Simulation summary

Q: What does ωB97M-V//ωB97X-D3(BJ) give for the gas-phase dissociation GeEtCl3 → GeCl3 + C2H5 (remark: not checked against measurements)?
A: The energy required to break the bond at T = 0 K is 3.24 eV.

Q: What does DFT (r2SCAN) give for an O atom (neighbours Ga at 1.86 Å (which has 4 O), In at 2.10 Å (5 O), In at 2.20 Å (6 O); 2.3 Å from the defect) at interstitial H (charge 0; as H on metal; nearest metals In at 2.2 Å, In at 2.6 Å, Ga at 2.6 Å, In at 2.7 Å and In at 3.0 Å) in amorphous In-Ga-Zn oxide (In:Ga:Zn = 4:1:1) (remark: a learned potential made the glass; the structure isn't a minimum in HSE06; this form is never the stable one in HSE06)?
A: The s-channel spin population in the atom's projector augmented-wave sphere is 0.003 electrons and the p contribution to the atom's net spin in its projector augmented-wave (PAW) sphere is 0.060 electrons.

Q: What does harmonic transition-state theory on optB88-vdW//rev-vdW-DF2 give for the reaction Ta(HN(CH3)2)(N(CH3)2)(NH)* → Ta(N(CH3)2)(NH)* + HN(CH3)2* on N-terminated ε-TaN(10-11) (remark: the same calculation in rev-vdW-DF2 missed its lab check on barriers)?
A: The log10 k_f(200 °C) in s⁻¹ is 1.6, the log10 k_f(300 °C) in s⁻¹ is 4.0, the log10 k_f(400 °C) in s⁻¹ is 5.7 and the log₁₀(k_−1/s⁻¹), reverse step, per site with θ = 1 for each reacting adsorbate, T = 300 °C is 1.3.

Task: estimate the hybrid DFT (HSE06) result for chlorine incorporated in place of oxygen in the amorphous Ga2O3 network (at an O site originally bonded to Ga at 1.81 Å, Ga at 1.89 Å, Ga at 1.90 Å) (remark: a learned potential made the glass; not checked against measurements; one site in one model; the ion has left its site, so it's more like an interstitial near a neutral vacancy).
Answer: (+1/-1) defect level below the bottom of the conduction band 0.32 eV